DFT results

compound & symmetry & system & theory & calculated smallest direct gap [eV] & lab value \\
\hline
Br2CsIn & R-3m & +2.25% biaxial strain in (0001), no Poisson relaxation & LAK & 3.241 & - \\
rhombohedral BiFeO3 & R3c & +1% biaxial strain in the (10-10) plane & MS-B86bl & 1.621 & - \\
CaO & - & uniaxially strained by +0.8% along [110] & TPSSh & 5.072 & unstrained CaO (NaCl type, Fm-3m): smallest direct gap = 6.88 eV (single crystal, 2 K, direct gap at X point) \\
CaAsH & P21/m & - & QSGW & 2.057 & - \\